Li$_4$RhO$_4$ (space group P4$_2$/mcm, no. 132); DFT (r2SCAN); average volume per atom 11 Å3/atom
RbAlMo$_2$O$_8$ (space group P-3m1, no. 164); hybrid DFT (HSE06); calculated minimum direct band gap 5.43 eV
AgCoF$_3$ (space group R-3c, no. 167), start: HSE06; DFT (HSE06); bandgap of the HSE06 calculation used as input to G0W0 3.00 eV
intermetallic CeAu4Bi (space group F-43m, no. 216); DFT (r2SCAN) (remark: the magnetic order is undecided); magnetic moment per atom 0.0 μB per atom
ThCH (space group C2/m, no. 12), no spin; DFT (r2SCAN); ΔE$_f$ -0.4 eV atom⁻¹
Mg3GaN3 (space group R3m); DFT (r2SCAN); D$_{calc}$ 3.62 g cm⁻³; decomposition energy (negative if stable) 49 meV atom⁻¹; cohesive energy (E$_{coh}$) 3.99 eV atom⁻¹
LaRhSn (space group P-62m); DFT (r2SCAN); magnetic moment per atom 0.0 μB per atom
BaLaFeO4 (space group I4mm); hybrid DFT (HSE06); magnetic moment per atom 0.0 μB per atom
Ag2WO4 (space group Fd-3m); DFT-PBEsol; average volume per atom 14 Å3/atom
NiSn (space group P6$_3$/mmc, no. 194); DFT-PBE; ΔE$_f$ -0.2 eV atom⁻¹ [measured: NiSn (phase not stated): formation enthalpy -62.7 kJ/mol (298 K)]
CrRe$_3$B$_2$ (space group Fmm2, no. 42); DFT (r2SCAN); maximum on-site magnetic moment 1.18 μB; μ$_{0M}$ 0.13 T; modulus of the electron spin polarization P(E$_F$) 9 %; energy gain of the FM state over the most stable alternative spin configuration 18 meV per magnetic atom
LuPdZn$_2$ (space group F-43m, no. 216); DFT (r2SCAN); average volume per atom 17 Å3/atom